Simulation summary

rutile TiO2 (#136), aluminum–hydrogen complex (Al(Ti)–H(i)), charge -1, spin 1/2, about C1 symmetry, nucleus: O with 3 Ti at 1.88 to 2.03 Å, 2.03 Å from the atom with the most spin
functional: DFT-HSE06
¹⁷O A_iso: 5.69 MHz
uniaxial hyperfine constant b of the oxygen-17 nucleus (A∥ = a + 2b): -2.52 MHz
¹⁷O NQCC: 1.35 MHz
η_EFG: 0.86
Voronoi spin population of the atom: 0.015 electrons
spin-up minus spin-down s occupation in the atom's PAW sphere: -0.001 electrons

aniline adsorbed on amorphous Ta2O5 with 4.7 OH per nm², coverage 0.79 per nm², intact
functional: rev-vdW-DF2//r2SCAN+rVV10
remark: not checked against measurements; one small patch, and a learned potential made the glass; the surface is metastable, as it has a lower form
adsorption energy E_ads (negative = exothermic): -1.16 eV

bare (-111) surface of the monoclinic polymorph of ZrO2, ordered monolayer of the carboxylic acid C8H8O2 (R-COOH → RCOO* + H*, R = benzyl, H* on a surface anion), 2-molecule cell, 4.51 molecules/nm²
functional: rev-vdW-DF2
mean count of surface attachment bonds: 1.5 per molecule
mean bonding distance between oxygen in the molecule and zirconium in the surface: 2.20 Å

otherwise H-covered Si(110), band of the umbrella of GeH3 bonded to Ge (one mode per cell) at the reacting site after the step Ge2H6(g) → Ge2H5* + H* (at two bonded surface atoms (bare Si and bare Si)), 1.3 nm² cell
functional: rev-vdW-DF2
remark: not checked against measurements; the product may have lower forms
integrated IR absorption intensity per cell, polarised along the surface normal: 48 km/mol